Computed values

compound; space group; case; functional; remark; result
C15 NbCr2; -; substitutional tantalum impurity at the chromium site (Ta_Cr), 1/16 substitution; DFT-LDA; -; N(E) within ~0.4 eV of E_F 1.104 states/eV per atom
monoclinic NbW2Mo8 (110) surface; #12; film thickness 8.3 Å; vdW-DF2; -; electron work function 4.46 eV
orthorhombic Hg3Zn2Te5 (100) surface; #44; film thickness 6.7 Å; r2SCAN+D4; doubtful: it includes the strain energy of another functional's geometry; γ_surf 0.30 J/m^2
monoclinic Sr6Se2TeS3; #8; -; DFT (PBEsol); doubtful: it relaxed to a cell whose proportions differ from the given one's by over 8%; average electron effective mass 0.38 mₑ
trigonal FeCo4; #164; -; PET-OMat-S (machine-learned potential); -; frequency of the lowest Γ-point optical mode (negative values denote imaginary frequencies) 36.21 cm-1
tetragonal Hg2SSe (110) surface; #122; film thickness 6.4 Å; PBEsol+D3(BJ); -; VBM depth below vacuum 5.43 eV
monoclinic Zr2TiN2; #12; -; r2SCAN meta-GGA; -; mean Zr–neighbor distance (4 nearest neighbors) 2.295 Å
hexagonal LuPtSn (10-10) surface; #189; film thickness 6.4 Å; r2SCAN meta-GGA; -; electron work function 3.56 eV
tetragonal Hf2Ge; #140; substitutional indium impurity at the hafnium site (In_Hf), 1/16 substitution; r2SCAN+SOC; -; N(E) within ~0.4 eV of E_F 0.452 states/eV per atom
D022 NbAl3; I4/mmm; Rh substituting for Al (site 2 of 2), 1 in 27; GAM; -; N(E) within ~0.4 eV of E_F 0.352 states/eV per atom
FrOsF6; R-3; neutral Li interstitial, 24-atom cell; DFT (PBEsol); -; "calculated max. energy gap near E_F 2.329 eV; calculated HOMO-LUMO gap 0.000 eV"
cubic La2InGa (110) surface; #225; film thickness 16.2 Å; HSE06 hybrid DFT; -; N(E) within ~0.2 eV of E_F 0.443 states/eV per atom
trigonal barium disilicide; -; -; DFT (PBEsol); -; N(E) within ~0.4 eV of E_F 0.367 states/eV per atom
tetragonal MnFeS2; #115; freestanding sheet, number of layers: 4; rVV10; doubtful: the average over energy may be far from the value at the Fermi level itself, and can even change the other way; N(E) within ~0.2 eV of E_F 0.642 states/eV per atom
monoclinic Pt5Ag6 (001) surface; #12; film thickness 13.3 Å; DFT (PBEsol); -; γ_surf 1.45 J/m^2
trigonal KMnSbCl6; #149; -; r2SCAN meta-GGA; -; largest local magnetic moment (spin contribution) 4.527 μB